Simulation summary

When C13H14N4O5 [P-1] is calculated with r²SCAN+rVV10 shifted to the HSE06 gap, the Abbe number is 6.3.